First-principles data

Q: What does HISS give for Hf4Al in I4/m, no. 87?
A: The calculated band gap is 0.00 eV.